Formula  Symmetry  System  Functional  Surface energy [J/m²]
Pt1 V2 (001) surface  Fmmm  slab thickness = 11.7 Å  MEAM (force field)  2.41
Cs2 I4 Mg1 (100) surface  I4/mmm  slab thickness = 5.8 Å  HSE  0.07